First-principles data

Within RPBE at r2SCAN's lattice, the C$_{\mathrm{Si}}$-Mg$_{\mathrm{Si}}$ complex in 4H-SiC (4H polytype, charge +1, Cs symmetry) (remark: the ground state's spin is unsure) is found to have a carbon–carbon bond distance (shortest in the defect centre) of 1.434 Å.